DFT results

Within r2SCAN+SOC, tetragonal VW₂ in No. 139 ([001]–[110] shear strain: +3%) is found to have a density of states N(E) averaged over approximately E_F ± 0.2 eV of 0.450 states/eV per atom, an average Fermi velocity of 6.520 10⁵ m/s, a strain energy of 3.740 meV atom⁻¹ and a σ_shear of 2.756 GPa.
Within PBEsol, orthorhombic SnAs₃ in No. 25 is found to have a density of states N(E) averaged over approximately E_F ± 0.2 eV of 0.479 states/eV per atom.